- tetragonal TiHfCN (P4/mmm), (110) surface plane, 6.7 Å film: WC work function φ 3.16 eV
- rhombohedral Hg2PBr (R3m): DFT-PBE mean density of states in a window of roughly ±0.2 eV centred on E_F 0.122 states/eV per atom
- rhombohedral antimony triselenide, nanosheet, 1 layer: rev-vdW-DF2 calculated minimum direct band gap 0.909 eV [experimental value: bulk Sb2Se3 (phase not stated): smallest direct gap = 1.17 eV (polycrystal, stoichiometric)]
- orthorhombic Ca2CuGe (Amm2), cadmium on the copper site, 25% Cd: DFT-PBEsol length of lattice vector a 4.312 Å, length of lattice vector b 4.410 Å, c-axis length 10.45 Å, mean distance between the dopant and its 2 nearest neighbours 2.690 Å, lattice volume change on a per-atom basis 3.206 %
- hafnium nickel tin half-Heusler, (110) surface plane, 4.3 Å film: DFT (r2SCAN) average nearest-neighbor distance 2.464 Å, separation of the film's two opposite outermost atomic planes 2.576 Å, shortest interatomic contact 2.355 Å
- monoclinic Sn2Ge4Se3Te3 (Cm), (010) surface plane, 18.8 Å film: DFT (r2SCAN) valence band maximum below the vacuum level 4.50 eV
- orthorhombic GaAl2P3 (Imm2), (010) surface plane, 11.6 Å film: DFT-PBEsol valence band maximum below the vacuum level 5.55 eV
- Li2SiO3 (Cmc21), (110) surface, 13.7 Å film: DFT-PBE valence band maximum below the vacuum level 6.92 eV